Q: What does PBEsol give for D019 WIr3 (space group P63/mmc)?
A: The density is 22.09 g/cm³ and the states at Fermi level is 0.50 per eV per atom.

Task: estimate the r2SCAN+U result for Li3FeHP2O8 (space group P-1, no. 2).
Answer: density 3.13 g/cm³ and energy above competing phases 30 meV/atom

Task: estimate the r2SCAN result for Ba2LaRuO6 (space group C2/m, no. 12).
Answer: density 6.47 g/cm³, energy above competing phases -30 meV/atom and cohesive energy 5.79 eV/atom

Q: What does rev-vdW-DF2 give for CdSbBr (space group Cmcm, no. 63)?
A: The density is 5.10 g/cm³, the energy above competing phases is 54 meV/atom and the states at Fermi level is 0.00 per eV per atom.

Q: What does revTPSS give for La2Ni3Zn (space group R-3m, no. 166)?
A: The density is 8.57 g/cm³ and the states at Fermi level is 0.89 per eV per atom.

Task: estimate the r2SCAN result for Mg2HgSe3 (space group Cc, no. 9).
Answer: density 4.93 g/cm³, energy above competing phases 14 meV/atom and cohesive energy 2.97 eV/atom

Q: What does r2SCAN give for ReGa3 (space group P42/mnm, no. 136)?
A: The density is 8.92 g/cm³, the energy above competing phases is 42 meV/atom, the cohesive energy is 4.11 eV/atom and the states at Fermi level is 0.53 per eV per atom.

Q: What does r2SCAN+U give for cadmium ferrite (CdFe2O4)?
A: The density is 5.75 g/cm³ and the energy above competing phases is 15 meV/atom.
In experiments on it, the density is 5.76 g/cm³ (spinel, X-ray density).

Q: What does r2SCAN give for Zr2PbN (space group P63/mmc)?
A: The density is 9.36 g/cm³, the energy above competing phases is 44 meV/atom, the cohesive energy is 5.84 eV/atom and the states at Fermi level is 0.46 per eV per atom.

Task: estimate the r2SCAN result for Ta16AlC8As7 (space group P-6m2).
Answer: density 12.94 g/cm³, energy above competing phases 53 meV/atom, cohesive energy 7.25 eV/atom and states at Fermi level 0.29 per eV per atom

Q: What does r2SCAN give for LiInS2 (space group Pna21)?
A: The density is 3.37 g/cm³, the energy above competing phases is -64 meV/atom and the cohesive energy is 3.60 eV/atom.
Measurements on it find a density of 3.44 g/cm³ (single crystal, annealed, rose-coloured).

Q: What does r2SCAN give for D019 Ti3Ga (space group P63/mmc) (no spin)?
A: The density is 5.48 g/cm³, the cohesive energy is 4.57 eV/atom and the states at Fermi level is 0.603 per eV per atom.